1. Rb3InH6 (Fm-3m, #225): LDA (VWN) electron effective mass m* 0.32 m0
2. Ca4BiSe2I (I4/mmm): HSE electron effective mass m* 0.32 m0